Calculated properties

an intermediate of the gas-phase ligand exchange WOF4 + Al(N(CH3)2)3 → WO(N(CH3)2)F3 + Al(N(CH3)2)2F (singlet, with both the old and the new bonds) was studied in ωB97X-D3(BJ), where its W-F distance (bond that the reaction breaks) equals 2.20 Å, its W-F Mayer bond order (bond that the reaction breaks) equals 0.31, its Al-N distance (bond that the reaction breaks) equals 2.01 Å, its Al-N Mayer bond order (bond that the reaction breaks) equals 0.54, its W-N distance (bond that the reaction forms) equals 2.12 Å and its W-N Mayer bond order (bond that the reaction forms) equals 0.75.

Within ωB97X-D3(BJ), the gas-phase ligand exchange WO(CH3)3F + Al(CH3)3 → WO(CH3)4 + Al(CH3)2F is found to have a W-F distance (reacting bond in the first reactant) of 1.95 Å, a W-F Mayer bond order (reacting bond in the first reactant) of 0.85, a Hirshfeld charge on the W in the first reactant of 0.73 e, a Al-C distance (reacting bond in the second reactant) of 1.96 Å, a Al-C Mayer bond order (reacting bond in the second reactant) of 1.05 and a Hirshfeld charge on the Al in the second reactant of 0.59 e.